Within SCAN, a W dopant on a Mo site in Ta$_3$Mo$_2$Rh (P4/mmm) (1 out of 8) (remark: doubtful: it includes the strain energy of another functional's geometry) is found to have a ΔE$_{sub}$ of 0.26 eV.
A Si dopant on a Ga site (site 3 of 7) in Ga$_7$PAs$_5$Sb (P1) (1 out of 14) was studied in DFT-r2SCAN (remark: doubtful), where its ΔE$_{sub}$ equals 1.53 eV.
A Te dopant on a Bi site in CaCuBi (P6$_3$mc) (1 out of 8) was studied in SG4 (remark: doubtful: it includes the strain energy of another functional's geometry), where its ΔE$_{sub}$ equals -0.35 eV.
Within r2SCAN-L, a Pb dopant on a Bi site in PdSn$_6$Bi$_2$ (P31m) (1 out of 6) (remark: doubtful: it includes the strain energy of another functional's geometry) is found to have a ΔE$_{sub}$ of -0.15 eV.
Within MACE-MPA-0 (machine-learned potential), a Zn dopant on a Ga site (site 1 of 3) in Ga$_3$Al$_3$AsSb$_5$ (Pm) (1 out of 6) is found to have a ΔE$_{sub}$ of 0.21 eV.
Within DFT-PBEsol, a Nb dopant on a W site in WPt$_3$ (P6$_3$/mmc) (1 out of 6) is found to have a ΔE$_{sub}$ of -1.80 eV.
Within DFT-PBEsol, an Ag dopant on an In site in Hf$_6$RuIn$_2$ (P-62m) (1 out of 6) is found to have a ΔE$_{sub}$ of 0.99 eV.
Within DFT-PBEsol, Ge substituting for Mg in MgO (Fm-3m) (1 in 27) is found to have a ΔE$_{sub}$ of 5.04 eV.
A S dopant on a Bi site in La$_2$AsBi (R-3m) (1 out of 7) was studied in mBEEF (remark: doubtful: it includes the strain energy of another functional's geometry), where its ΔE$_{sub}$ equals -2.38 eV.
Cd substituting for Tl in a sheet of CaTlI3 (1 in 6) was studied in DFT-HSE06, where its ΔE$_{sub}$ equals 1.32 eV.
A Cu dopant on an Au site in Ba$_2$AuZn$_3$ (Fmmm) (1 out of 4) was studied in DFT-r2SCAN, where its ΔE$_{sub}$ equals 1.51 eV.
Within DFT-PBEsol, a P dopant on a Se site (6-fold site) in SrCaMnSe$_3$ (Cmcm) (1 out of 18) (remark: not the ground state) is found to have a ΔE$_{sub}$ of 1.51 eV.
Within DFT-HSE06, a Sb dopant on a Ge site (site 3 of 3) in Si$_6$Ge$_5$Sn (P-4m2) (1 out of 20) is found to have a ΔE$_{sub}$ of 1.08 eV.
An Y dopant on a Sc site in Sc$_2$IrAl (Fm-3m) (1 out of 16) was studied in vdW-DF (remark: doubtful: it includes the strain energy of another functional's geometry), where its ΔE$_{sub}$ equals 0.44 eV.
Within DFT-HSE06, Ca substituting for Zn in kesterite Cu2ZnGeS4 (I-4) (1 in 5) is found to have a ΔE$_{sub}$ of -1.69 eV.
Within r2SCAN+rVV10, Ir substituting for Ru (site 1 of 2) in Ba4LaRu3O12 (R-3m) (1 in 6) (remark: not the ground state; doubtful: it includes the strain energy of another functional's geometry) is found to have a ΔE$_{sub}$ of 0.79 eV.